HfC [Fm-3m], solute Ag atoms, chemical potentials bounded by the elemental phases or spontaneous vacancy formation, competing compounds not considered
functional: RPBE on r²SCAN geometries
remark: the same calculation in r2SCAN missed its lab check
Hf-rich equilibrium activation enthalpy of diffusion via V_C, with its most stable site as the zero of energy: 3.41 eV
activation energy for C-vacancy-mediated diffusion at equilibrium under C-rich conditions, referenced to the most stable site: 4.53 eV

Mg/Hf co-substituted wurtzite-type AlN with cation fractions x_Mg = 25% and x_Hf = 25% and the dopants segregated into completely filled [0001] columns, variable-cell relaxation to zero stress, Al24Mg12Hf12N48 supercell
functional: LDA
remark: the same calculation in r2SCAN+rVV10 missed its lab check
εxx^∞ (x ⊥ c): 5.31
ε∞ (E ∥ c): 5.73

bare α-Al2O3(0001), Nb atom (bonded to 5 Cl, and to 3 O of the surface) of intact adsorbed NbCl5, coverage 0.73 per nm²
functional: r²SCAN ΔSCF on r²SCAN+rVV10 geometries
remark: its lab check passed, but had no case like this; its calibration, in a metal, may not carry over; at best metastable, as a reacted form is lower; less sure, as electrons probably drifted into a level that the hole pulls down; less sure for a transition metal in a compound
EB(Nb 3d5/2) (adsorbate-free surface E_vac = 0, calibrated to one experimental line): 213.11 eV

AlN(0001) surface with three F atoms per four surface Al atoms, C atom (bonded to 3 H and Al) of intact adsorbed AlMe2Cl, adsorption density 1.00 nm⁻²
functional: PBEsol ΔSCF on r²SCAN+rVV10 geometries
remark: its lab check passed, but had no case like this; the slab has an unscreened polarization field; the slab's own field lowers the top's lines by roughly 0.55 eV against the substrate's; at best metastable, as a reacted form is lower; a bond of the surface opens
EB(C 1s) (adsorbate-free surface E_vac = 0, calibrated to one experimental line): 289.69 eV

hexagonal La2O3, (Si(La)–Zr(La)) defect complex, charge +2, atom: Si with 4 O at 1.63 to 1.68 Å, part of the defect
functional: PBEsol ΔSCF on r²SCAN geometries
remark: such values missed their lab check; the frozen core may make Si's shifts 10 to 20% too large
Si 2p XPS chemical shift vs. Si on the La site (q = +1): 0.04 eV

BAs [F-43m], In substituting for B at the As core of a 90° Shockley partial, Burgers vector 1/6⟨112⟩, line along ⟨110⟩, glide plane (111), core structure: glide set, with the double-period reconstruction, one defect per 13.5 Å of line
functional: HSE06 on r²SCAN geometries
remark: not checked against measurements; includes the potential of a charged line, which depends on the cell
charge transition level ε(0/-2) at the dislocation core, relative to the bulk VBM: 0.81 eV

amorphous 3:1:1 indium-gallium-zinc oxide, O atom (of a hydroxyl; neighbours Zn at 1.96 Å (which has 4 O), Zn at 2.06 Å (4 O), In at 2.22 Å (6 O); H at 0.984 Å; 0.98 Å from the defect) at interstitial H (charge +1; as a hydroxyl; nearest metals Zn at 2.4 Å, Zn at 2.4 Å, In at 2.7 Å, In at 2.9 Å and Ga at 3.0 Å), 1 eV broadening applied, energy calibrant: measured ZnO peak
functional: LAK with a full core hole on r²SCAN geometries
remark: such values missed their lab check; a learned potential made the glass
O K-edge onset energy (σ = 0.25 Mb): 533.83 eV
O K-edge absorption centroid position in the 528–548 eV window: 539.62 eV
E_peak (O K-edge XAS, peak 1 of 3): 536.1 eV
O K-edge XAS peak position (peak 2 of 3): 538.3 eV
O K-edge photoabsorption peak location (no. 3 of 3): 546.9 eV

aqueous cleavage of the In-O bond of In(OH)2(H2O)-OZn(OH)(H2O)2 (a cluster model of an oxide of In, Ga, Zn or Sn, such as IGZO or ITO) by HCl, 3 extra explicit H2O, [etchant] = 1 M (pre-associated), not the lowest path found, metal first coordinates the incoming group
functional: ωB97M-V/SMD//B3LYP-D4
remark: this method missed its lab check; the metal has fewer neighbors than in many solids, so may react far more easily than its film; the metal may hold too few waters; ωB97M-V's barriers on metals are below measured ones; forms with a further bridge, which can be much lower, were left out
free energy of activation ΔG_act (25 °C, max. rise from reactants or any prior minimum): 38.0 kJ/mol